Computed values

Q: What does DFT (PBE) give for trigonal AlBN2 [P3m1] ((0001) biaxial strain, ε = +1.5%)?
A: The strain-induced change in total energy is 5.450 meV/atom and the average in-plane stress (σ_xx + σ_yy)/2 (tensile > 0) is 7.471 GPa.

Task: estimate the DFT (PBEsol) result for SnWO5 [Pm] (+1.2% uniaxial strain along [100]).
Answer: strain-induced change in total energy 0.773 meV/atom and uniaxial tensile stress (negative in compression) 1.733 GPa

Task: estimate the MACE-MPA-0 (machine-learned potential) result for orthorhombic Ce2ZrO6 [Immm] ((100) biaxial strain, ε = +1.5%).
Answer: strain-induced change in total energy 4.783 meV/atom and average in-plane stress (σ_xx + σ_yy)/2 (tensile > 0) 3.964 GPa

Q: What does SCAN give for a 2D sheet of carbon (in-plane ε_xx = ε_yy = +1.6%)?
A: The strain-induced change in total energy is 16.90 meV/atom and the mean in-plane stress (σ_xx + σ_yy)/2 (negative in compression) is 6.426 N/m.

Q: What does PET-OMAD-S (machine-learned potential) give for nitratine (sodium nitrate) [R-3c] ((11-20) plane strained biaxially by +1.5%, remaining dimensions unchanged)?
A: The strain-induced change in total energy is 0.988 meV/atom and the average in-plane stress (σ_xx + σ_yy)/2 (tensile > 0) is 0.799 GPa.

Q: What does PET-MAD-S 1.6+D3(BJ) (machine-learned potential) give for hexagonal ordered W0.25Mo0.75Se2 [P-6m2] (uniaxial [1-100] strain of +1%, laterally clamped)?
A: The strain-induced change in total energy is 1.081 meV/atom and the uniaxial tensile stress (negative in compression) is 1.639 GPa.

Q: What does MACE-MPA-0 (machine-learned potential) give for orthorhombic FeCoPtNi [Pmmm] (uniaxially strained by -1.5% along [010])?
A: The strain-induced change in total energy is 1.502 meV/atom and the uniaxial tensile stress (negative in compression) is -2.567 GPa.

Task: estimate the PET-OMat-S (machine-learned potential) result for a 2D sheet of tin monoxide (uniaxially strained by -3% along a shortest lattice vector).
Answer: strain-induced change in total energy 0.254 meV/atom and 2D uniaxial stress σ (positive in tension) -0.151 N/m

Q: What does PET-MAD-S 1.6 (machine-learned potential) give for monoclinic Cs3KAg2Sb2 [Pm] ((001) biaxial strain, ε = -1.5%)?
A: The strain-induced change in total energy is 0.973 meV/atom and the average in-plane stress (σ_xx + σ_yy)/2 (tensile > 0) is -0.265 GPa.

Task: estimate the DFT (PBE) result for rhombohedral ordered Zn0.5Cd0.5Te [R3m] ((0001) biaxial strain, ε = +1.5%).
Answer: strain-induced change in total energy 2.955 meV/atom and average in-plane stress (σ_xx + σ_yy)/2 (tensile > 0) 1.044 GPa

Task: estimate the PET-OMAD-S+D3(BJ) (machine-learned potential) result for trigonal In3Ga5Se6S2 [P3m1] ((0001) biaxial strain, ε = -1%).
Answer: strain-induced change in total energy 1.626 meV/atom and average in-plane stress (σ_xx + σ_yy)/2 (tensile > 0) -1.115 GPa

Q: What does DFT (PBEsol) give for Pb2SSe [P4/mmm] (+2% uniaxial strain along [001])?
A: The strain-induced change in total energy is 4.146 meV/atom and the uniaxial tensile stress (negative in compression) is 2.460 GPa.